* O vacancy with added H and OH near the interface of SiO2 on Si(001) (model 3), a-SiO$_2$ side of interface 1, d = 5.6 Å: HISS (remark: one site in one model; a lower structure may be missing; not checked against measurements) reaction energy for passivation exchanging atoms with gas-phase H$_2$ and O$_2$, Fermi level at mid-gap of Si, exothermic negative -5.41 eV, passivation reaction energy (negative if exothermic) from H2O (Fermi level at mid-gap of Si) -2.65 eV